amorphous ternary oxide containing gallium and zinc in a mole ratio of 2 to 1, Ga atom (bonded to 4 O; 2.88 Å from the defect) at interstitial H (charge -1; as H on metal; nearest metals Zn at 1.6 Å, Ga at 1.9 Å, Ga at 2.9 Å, Ga at 2.9 Å and Ga at 3.0 Å); r2SCAN (remark: not checked against measurements; a learned potential made the glass; usually not the lowest form at this charge; without the cell's charged background, about 0.2 eV higher per unit of positive charge; with the core hole its sign may differ); Ga 1s BE shift (initial state only) vs. mean Ga BE of the defect-free film 0.07 eV; change in the atom's initial-state Ga 1s binding energy on introducing the defect -0.02 eV